α-cristobalite SiO2(101) slab bearing 4.9 single silanols (≡Si-OH) per square nanometer of surface, band of the C-H stretch of CH bonded to two C and Hf (10 modes per cell) at the reacting site before the step O-Hf(C5H5)2Cl* + H2O → O-Hf(C5H5)2(OH)* + HCl (earlier: HfCp2Cl2 binds at O-H and loses Cl as HCl), simulation cell of 1.6 nm² / rev-vdW-DF2 (remark: such values missed their lab check in r2SCAN+rVV10) / intensity-weighted average harmonic wavenumber: 3147 cm-1